Calculated properties

1. Sb3S2Cl5 in I-43m: r²SCAN net spin moment 0.00 μB per atom
2. CuYCa$_{2}$S$_{4}$ in Amm2: r²SCAN net spin moment 0.00 μB per atom